DFT results

r2SCAN on a learned potential's paths gives V_{Ti} migration in alpha-titanium (space group P63/mmc) (path: the easiest that leads in all three directions) a migration barrier in all three directions of 0.66 eV.